crystal  symmetry  system  functional  remark  result
ZrPdGa  P63/mmc  -  HSE  without LO-TO splitting  highest phonon wavenumber at q = 0 (without LO–TO splitting) 256 cm-1
Hf2TiSiO8  No. 35  -  GGA-PBEsol  doubtful  average electron effective mass 1.37 m₀
Al2TaNbO8  No. 3  -  GGA-PBEsol  -  optical absorption threshold at 10 per micron 3.813 eV; reflectance at 589 nm 17.02 %; refractive index at 589 nm 2.405; extinction coefficient at 589 nm 0.000; refractive index at 193 nm 1.767; extinction coefficient at 193 nm 0.975
InGa2AlSb4  Aem2  -  optPBE-vdW  -  volume 32.0 Å³ per atom
PbMoO4  I41/a  at 16 GPa  GLLB-SC  -  orientationally averaged effective hole mass (harmonic average) 1.101 m₀
Co3Pd  P-6m2  -  BEEF-vdW  -  volume 12.4 Å³ per atom
ZrTaN2  No. 51  -  GGA-PBEsol  -  formation energy from the elements -1.53 eV per atom
In2BiSb  No. 11  +0.75% biaxial strain in the (100) plane  HSE  doubtful  near-Fermi-level density of states (DOS, window half-width ≈ 0.2 eV) 0.193 states/eV per atom